| formula | space group | method | ΔE_f [eV atom⁻¹] |
|---|---|---|---|
| Al2B4N5Sb | P3m1 | PBE+D3(BJ) | -0.47 |